Computed values

Compound  Case  Functional  Remark  Activation energy from the adsorbed state [eV]  Barrier height relative to the separated reactants [eV]  Reverse barrier height [eV]  Overall energy barrier (largest rise from any state to a later one) [eV]
α-quartz SiO2(10-10) with a vicinal silanol density of 7.6 nm⁻²  etch step (*O)2SiF2 + Cl2(g) → (*O)SiClF2 + *OCl (Cl2 breaking the Si-O back bond; once the site has reacted with 1 HF), 1.31 nm² cell  HSE06-D3(BJ)//r2SCAN+rVV10 with a ωB97M-V cluster correction  r2SCAN+rVV10 missed its lab check on barriers; a lower path may exist  3.74  3.42  1.28  3.74